HSE06 gives neutral V_Sn in trigonal GaSn2Ti6 (#157) (27 atoms/cell) a density of states within about 0.4 eV of the Fermi level of 0.686 states/eV per atom.

rev-vdW-DF2 gives trigonal Se3TeWZr (#164) a density of states within about 0.4 eV of the Fermi level of 0.260 states/eV per atom.

HSE12 predicts that Sc_Ta in monoclinic MoTaW4 (#11) (1 out of 4) has a density of states within about 0.4 eV of the Fermi level of 0.332 states/eV per atom.

HSEsol gives Ag_Mo in orthorhombic MoTa3W2 (#65) (25% Ag-doped) a density of states within about 0.4 eV of the Fermi level of 0.510 states/eV per atom.

mBEEF predicts that Co_Fe in tetragonal Fe2MoV5 (#139) (25% Co-doped) (remark: doubtful) has a density of states within about 0.4 eV of the Fermi level of 0.745 states/eV per atom, a spin polarisation near the Fermi level of 5.52 %, a net spin moment of the cell of 1.654 μB and a largest spin moment on one atom of 1.982 μB.

BLYP predicts that rhombohedral B2W (#166) has a density of states within about 0.4 eV of the Fermi level of 0.280 states/eV per atom.

r2SCAN gives neutral V_Ba (next to 4 Ir and 4 Sn) in tetragonal Ba2Ir2SiSn (#99) (24 atoms/cell) a density of states within about 0.4 eV of the Fermi level of 0.511 states/eV per atom.

r2SCAN gives Y6SiS5 (C2/m) a density of states within about 0.4 eV of the Fermi level of 0.367 states/eV per atom.

PBEsol predicts that Zn_Pt in A15 PtTi3 (1 out of 8) has a density of states within about 0.4 eV of the Fermi level of 1.196 states/eV per atom.

mTASK gives a neutral Bi-on-Yb antisite in YbBi2O4Br (P4/mmm) (32-atom cell) a density of states within about 0.4 eV of the Fermi level of 0.260 states/eV per atom.

SG4 gives O substituting for N in V4N2PAs (P-6m2) (1 in 8) a density of states within about 0.4 eV of the Fermi level of 0.791 states/eV per atom.

BEEF-vdW gives rhombohedral C2NbV2 (#166) a density of states within about 0.4 eV of the Fermi level of 0.561 states/eV per atom.

HSE06 predicts that neutral H_i in hexagonal InNi6Sb (#187) (24 atoms/cell) has a density of states within about 0.4 eV of the Fermi level of 0.396 states/eV per atom.

PBEsol predicts that neutral V_Mo (next to 6 Mo and 2 W) in tetragonal Mo8W (#139) (27 atoms/cell) (remark: doubtful) has a density of states within about 0.4 eV of the Fermi level of 0.680 states/eV per atom.

PBEsol predicts that a neutral In-on-Cu antisite in MgTiCu4In2 (P4/mmm) (32-atom cell) has a density of states within about 0.4 eV of the Fermi level of 0.347 states/eV per atom.

PBEsol gives lacunar spinel AlMo4S8 (#216) a density of states within about 0.4 eV of the Fermi level of 0.521 states/eV per atom, a spin polarisation near the Fermi level of -4.32 % and a largest spin moment on one atom of 0.074 μB.